First-principles data

Q: What does r2SCAN meta-GGA give for tetragonal Mo₂Co [I4/mcm, #140]?
A: The density is 10.04 g cm⁻³, the average nearest-neighbour interatomic distance is 2.478 angstrom, the unit-cell parameter a is 5.904 angstrom, the lattice constant c is 4.759 angstrom and the avg. NN distance at the Mo site (15 neighbors) is 2.871 angstrom.